DFT results

| Compound | Space group | System | Functional | Result |
|---|---|---|---|---|
| Hf₅CoBi₃ | P6₃/mcm | - | DFT (PBE) | maximum site-projected spin moment 0.000 μ_B |
| ScTaO₂Te₂ | P3m1 | - | PBE+D3(BJ) | heat of formation -1.55 eV/atom |
| ordered Ge₀.₅Si₀.₅O₂ | Cmmm | +2% (001) biaxial strain | PBE0@PBE | computed E_gap 5.54 eV |
| ordered NiSi₀.₂₅Ge₀.₇₅ | Pm | - | DFT (PBEsol) | heat of formation -0.42 eV/atom |